Simulation summary

We ran HSE06 ΔSCF on r²SCAN+rVV10 geometries on a C atom (in a molecule with no bond to the surface; bonded to 2 H, N and C; one of 4 alike) of intact adsorbed SiH2(NEt2)2 on CH3-terminated amorphous SiO2 (4.1 Si-CH3 nm⁻²) (at a coverage of 0.69/nm²) (remark: its lab check passed, but had no case like this; one small patch, and a learned potential made the glass) and found that its C 1s core-level binding energy (CLBE, from the surface's pre-adsorption vacuum level, aligned to one measured peak) is 290.05 eV.